Calculated properties

formula & space group & system & functional & remark & result \\
\hline
yttrium telluride (Y$_5$Te$_8$) & C2/m, no. 12 & - & r2SCAN+rVV10 & - & formation enthalpy -1.54 eV/atom \\
barium tantalum oxide (Ba$_2$Ta$_2$O$_7$) & Cmcm, no. 63 & - & HSE06 hybrid DFT & - & κ-weighted median phonon MFP (HSE06, BTE, 300 K) 6.8 nm; directionally averaged lattice thermal conductivity κ$_L$ of the isotopically pure crystal at 300 K from the HSE06 phonon BTE 3.38 W/m-K; four-phonon scattering fraction for heat-carrying phonons at 300 K (BTE, HSE06) 7.5 % \\
copper mercury gallium sulfide (CuHg$_2$GaS$_4$) & I-4, no. 82 & - & HSE06 hybrid DFT & - & a-axis lattice thermal conductivity at 300 K (BTE, HSE06) 1.47 W/m-K; HSE06-BTE κ$_l$ ∥ b at 300 K 1.47 W/m-K; lattice part of the thermal conductivity parallel to c at 300 K (Boltzmann transport theory, HSE06 hybrid DFT) 1.28 W/m-K; κ-weighted median phonon MFP (HSE06, BTE, 300 K) 80.6 nm; directionally averaged lattice thermal conductivity κ$_L$ of the isotopically pure crystal at 300 K from the HSE06 phonon BTE 1.41 W/m-K; four-phonon scattering fraction for heat-carrying phonons at 300 K (BTE, HSE06) 31.4 % \\
magnesium aluminum oxide (Mg$_3$Al$_{14}$O$_{24}$) & Cm, no. 8 & - & a photodiode's simulation (drift-diffusion, with HSE06's gap and AMSET on r2SCAN's bands) & for evenly absorbed light, since the calculation absorbs none & photodiode f$_{3dB}$ 0.61 GHz; saturation current density J$_{sat}$ 148.9 A/cm² \\
BaAg$_2$GeTe$_4$ & I222, no. 23 & - & HSEsol & - & calculated bandgap energy 0.00 eV \\
intermetallic Zr$_3$Rh$_3$In & Cmcm, no. 63 & - & r2SCAN meta-GGA & - & mean atomic volume 18.8 Å^3/atom \\
Y4Ni3Ir & Pmm2 & - & r2SCAN meta-GGA & - & net spin moment 0.00 μB per atom \\
CuMgO2 & Cmme & - & r2SCAN+U & - & rigidity modulus 93 GPa; E-modulus 235 GPa \\
AgCuInGaTe$_4$ & I-4, no. 82 & temperature: 300, grain: 50, mass of: Cu, mass: 107.9 & Boltzmann equation in r2SCAN, with Cu's mass set to 107.9 & - & wave-like tunneling fraction of the lattice thermal conductivity at 300 K from the Boltzmann transport equation in r2SCAN with the mass of one element altered 2.14 %; four-phonon scattering fraction for heat-carrying modes at 300 K from the Boltzmann transport equation with r2SCAN and an altered atomic mass for one element 18.5 %; κ-weighted median phonon MFP at 300 K with mass substitution on one element (Boltzmann transport, r2SCAN meta-GGA) 195.2 nm; lattice thermal conductivity along the a axis at 300 K from the Boltzmann transport equation in r2SCAN with the atomic mass of one element changed 3.49 W/m-K; κ$_L$ along b at 300 K (r2SCAN, phonon BTE, modified mass for one element) 3.49 W/m-K; lattice thermal conductivity along the c axis at 300 K (BTE, r2SCAN, one element's mass modified) 3.21 W/m-K \\
magnesium metasilicate post-perovskite & Cmcm, no. 63 & - & r2SCAN meta-GGA & - & net spin moment 0.00 μB per atom \\
AgZnGaS3 & Cm & - & TASK & - & calculated min. direct gap minus E$_g$ (TASK mGGA) 0.06 eV \\
intermetallic ScNbTc & P4/nmm, no. 129 & - & phonons alone in r2SCAN, at 300 K & - & electronic mean free path ℓ at T = 300 K from r²SCAN, with any spin–orbit coupling correction included 10.3 nm; phonon contribution to the electrical resistivity at 300 K at the r2SCAN level, with any spin-orbit coupling (SOC) correction included 15.52 uOhm cm \\
HfTiIr & I4mm & (110) surface & r2SCAN meta-GGA & - & surface energy 1.97 J m-2 \\
lithium orthoantimonate (Li$_3$SbO$_4$) & P2/c, no. 13 & - & r2SCAN meta-GGA & - & optical dielectric constant calculated with r2SCAN 3.28 \\
InAsSe & Pbam, no. 55 & temperature: 300 & Boltzmann equation in r2SCAN+rVV10 & relaxed again to a volume 9% smaller than its try's & Tr(κ$_L$)/3 (r2SCAN, T = 300 K) 4.34 W/m-K; minimum principal component of κ$_{ph}$(300 K) from the BTE at the r²SCAN level 0.82 W/m-K; κ$_{ph}$ anisotropy ratio (max/min, 300 K, r2SCAN-BTE) 13.05; average phonon linewidth-to-frequency ratio at 300 K from the Boltzmann transport equation with r2SCAN 0.77 %; r2SCAN BTE coherent share of κ$_{lat}$ at 300 K 1.55 % \\
LiCoAlF6 & P42nm & - & r2SCAN+U & the magnetic order is undecided & maximum local magnetic moment 2.65 μ_B; magnetization 0.00 T; magnetic energy difference ΔE = E$_{other}$ − E$_{FM}$ (lowest-energy other order) 0.0 meV per magnetic atom \\
thallium indium selenide (TlIn$_3$Se$_4$) & I422, no. 97 & - & r2SCAN+rVV10 & - & mean atomic volume 27.6 Å^3/atom \\
CdAlSbSe & Pmn2$_1$, no. 31 & - & the Wannier-Mott model (on r2SCAN's masses and permittivity) & by the Wannier-Mott model & calculated binding energy of the exciton associated with the optical gap 0.02 eV \\
intermetallic SrMg$_5$Al$_2$ & Immm, no. 71 & (121) face & r2SCAN meta-GGA & - & surface energy 0.75 J m-2 \\
calcium silver sulfide (CaAg$_2$S$_2$) & P-3m1, no. 164 & - & r2SCAN+rVV10 & - & rigidity modulus 30 GPa; E-modulus 78 GPa \\
Hf$_3$SiO$_8$ & P-43m, no. 215 & - & r2SCAN meta-GGA & - & mean atomic volume 10.4 Å^3/atom \\
half-Heusler ZrPtSn & - & - & r2SCAN+rVV10 & - & formation enthalpy -1.15 eV/atom \\
aluminium monosulfide (AlS) & R3m, no. 160 & - & Boltzmann equation in r2SCAN+D4 & - & r2SCAN BTE coherent share of κ$_{lat}$ at 300 K 0.11 %; average lattice thermal conductivity at 300 K (r2SCAN+rVV10) 42.1 W/m-K; average phonon linewidth-to-frequency ratio at 300 K from the Boltzmann transport equation with r2SCAN 0.57 %; minimum principal component of κ$_{ph}$(300 K) from the BTE at the r²SCAN level 2.33 W/m-K; κ$_{ph}$ anisotropy ratio (max/min, 300 K, r2SCAN-BTE) 26.58 \\
indium titanium nitride (In$_2$Ti$_5$N$_3$) & R-3m, no. 166 & - & phonons alone in r2SCAN, at 300 K & - & electronic mean free path ℓ at T = 300 K from r²SCAN, with any spin–orbit coupling correction included 3.7 nm; electron-phonon resistivity ρ$_e$-ph at T = 300 K 59.30 uOhm cm \\